Computed values

NiTi(BO3)2 (R-3), temperature: 300 / Boltzmann equation in r2SCAN+U (remark: without scattering by spins) / mean lattice thermal conductivity in r2SCAN+U at 300 K: 13.9 W/(m K) / lattice thermal conductivity in its worst direction at 300 K by the Boltzmann equation in r2SCAN+U: 12.01 W/(m K) / ratio of the best direction's lattice thermal conductivity to the worst's at 300 K by the Boltzmann equation in r2SCAN+U: 1.24
TaInO3 (Fd-3m, #227) / r2SCANh / formation energy: -2.44 eV per atom